{"compound": "AlCo2NiPt2", "system": "(010) slab, about 7 Å thick, orientation given in the ordered crystal's axes, with iron in place of the outermost aluminum", "method": "HSE06", "work function φ [eV]": 4.48}
{"compound": "GaPdRh", "space_group": "I4mm", "system": "neutral rhodium antisite on the gallium site, cell size N_atoms = 27", "method": "HSE06", "density of states within about 0.4 eV of the Fermi energy [states/eV per atom]": 0.487}
{"compound": "Cu6La2Sr", "system": "(10-10) slab, approximately 13 Å in thickness, {11-20}-oriented in the parent hexagonal frame, lithium in place of the outermost copper", "method": "HISS", "remark": "doubtful", "work function φ [eV]": 3.32}
{"compound": "MnNb14W", "space_group": "P4/mmm", "method": "vdW-DF-cx", "density of states within about 0.4 eV of the Fermi energy [states/eV per atom]": 1.227}